Calculations on an O atom (neighbours Zn at 1.95 Å (which has 4 O), In at 2.07 Å (5 O), In at 2.08 Å (4 O); 2.57 Å from the defect) at an O vacancy holding two H (charge 0; as two H on metals; the missing O was bonded to 2 In, 1 Ga and 1 Zn; nearest metals Ga at 1.7 Å, Zn at 2.0 Å, In at 2.2 Å, In at 2.6 Å and Zn at 3.3 Å) in amorphous InGaZnO4 (cooled at 3 K/ps) with HSE06 on r2SCAN geometries (remark: such values missed their lab check; a learned potential made the glass) yield a ¹⁷O quadrupole coupling constant (C_Q) of 6.44 MHz and an asymmetry parameter η of the electric field gradient tensor of 0.56.